orthorhombic Hg4ZnSe4Te (Imm2), (100) face, 8.6 Å thick by DFT-PBEsol => electron affinity 4.6 eV
Ba2CdTeO6 (Fm-3m), (110) surface, 11.8 Å film by HISS+SOC => electron affinity 3.9 eV
trigonal rubidium magnesium iridium chloride RbMgIrCl6 (P312), (11-20) face, 6.3 Å thick by HSEsol+SOC => electron affinity 4.9 eV
orthorhombic CuGa2AsSe2 (Cmc21), (110) face, 11.9 Å thick by r²SCAN+D3(BJ)-ATM => electron affinity 3.9 eV
rhombohedral YScCSe (R3m), (11-20) face, 3.6 Å thick by DFT-PBEsol => electron affinity 2.4 eV
monoclinic RhSeI (P21/m), 2D form, 2-layer-thick film by SG4 => electron affinity 4.0 eV
tetragonal barium selenide Ba2Se3 (I41md), (110) face, 6.4 Å thick by DFT-HSE06 => electron affinity 2.6 eV
Sr2NF, (001) surface slab, ca. 13 Å thick, outermost fluorine exchanged for hydrogen by DFT-PBEsol => electron affinity 1.3 eV
K2S3 (Cmc21), (100) surface, 10.8 Å film by DFT-r2SCAN => electron affinity 3.1 eV
orthorhombic scandium cobalt phosphide ScCoP (Pnma), (010) face, 3.7 Å thick by r²SCAN+rVV10 => electron affinity 3.3 eV
orthorhombic indium scandium nitride InScN2 (Pmc21), (010) face, 6.1 Å thick by DFT-r2SCAN => electron affinity 3.9 eV
monoclinic lithium phosphide LiP (P21/c), (010) face, 4.9 Å thick by DFT-PBEsol => electron affinity 4.2 eV